reaction of adsorbed ZnCl with adsorbed H to form adsorbed Zn and adsorbed HCl on Ir(111) / optB88-vdW//rev-vdW-DF2 (remark: this method puts whole depositions too far uphill) / reaction energy (each species adsorbed separately) 1.39 eV
non-crystalline SiO2 with 4.1 surface OH groups per square nanometer, MoCl5 adsorbed on a full inhibitor layer of bis(dimethylamino)dimethylsilane (bound by SiMe2(NMe2)2 + H* → SiC4H12N* + C2H7N; 2.1 per nm²), less one molecule per cell,, 1.45 nm² cell / rev-vdW-DF2//r²SCAN+rVV10 (remark: not checked against measurements; a better pose may have been missed; one patch of a glass that a learned potential made; the reference layer relaxed to a lower form; the slab has a lower form) / molecular adsorption energy (negative if bound) -0.68 eV
4H-SiC (P63mc), Cl on C's site next to a vacancy of C, on the hexagonal site of C and the hexagonal site of C, net spin 1 μB at charge 0 and 0 μB at charge -1 / r²SCAN (remark: this method missed its lab check) / transition level above valence band (0/-1) 2.41 eV / transition level below conduction band (0/-1) 0.19 eV
H-terminated Si(110) (one H per surface Si atom), etch step (*Si)(*SiH)2SiH + H2O(g) + H2O(g) → (*Si)(*SiH)2Si(OH) + H2(g) + H2O(g) (H2O replacing H, with a second H2O as the proton's relay), 1.25 nm² cell / HSE06-D3(BJ)//r²SCAN+rVV10 with a ωB97M-V cluster correction (remark: not checked against measurements) / co-adsorption energy of both molecules before reaction (negative if bound) -0.49 eV / reaction energy (from the separated reactants to the separated products) -0.55 eV / reaction energy (from the separated reactants to the adsorbed products, before desorption) -0.85 eV / desorption energy of both gaseous products 0.30 eV